Simulation summary

* Tc₂MnBa₃O₉ (space group R3m): r²SCAN+U cell volume per atom 13.7 Å³ per atom
* AuCsF₄ (space group Immm): HSE06 formation enthalpy -1.83 eV atom⁻¹
* HfK₂F₆ (space group Fm-3m): r²SCAN+rVV10 ρ 4.19 g/cm^3, decomposition energy ΔE_d (compound minus competing phases) 110 meV atom⁻¹, cohesive energy 5.19 eV atom⁻¹; vs expt.: HfK2F6 (C2/c): density = 4.76 g/cm³
* Cd₂Rh₂Eu (space group I4/mmm): r2SCAN bulk modulus B_0 89 GPa
* Ta₂HgBa₃O₉ (space group P-3m1): an optimally tuned hybrid (PBE-based, with a spin-orbit correction) calculated direct–fundamental bandgap difference (optimally tuned hybrid functional) 0.12 eV
* K5CuO2Te (space group P4/mmm): HSE06 calculated lowest direct bandgap 2.62 eV
* YOCl (space group R-3m), orbitals: Cl O Y: r²SCAN+D4 calculated band gap of the free-standing monolayer 4.88 eV
* calcite-type FeBO3 (space group R-3c): r2SCAN weak magnetic polarization (μ0M) 19.3 mT
* Os₂MnO₆ (space group R3): r²SCAN+U magnetic polarization J 0.56 T, ferromagnetic stabilization energy relative to the lowest competing magnetic order 66 meV per magnetic atom
* Be₂Zr₂Te (space group R-3m): rev-vdW-DF2 ρ 6.16 g/cm^3, electronic density of states at the Fermi level N(E_F) 0.407 per eV per atom
* MoLi₄As₃ (space group C2/m): r2SCAN ρ 3.48 g/cm^3, decomposition energy ΔE_d (compound minus competing phases) 78 meV atom⁻¹, cohesive energy 3.14 eV atom⁻¹
* InCrCl3 (space group Cc): r²SCAN+U+rVV10 cell volume per atom 24.8 Å³ per atom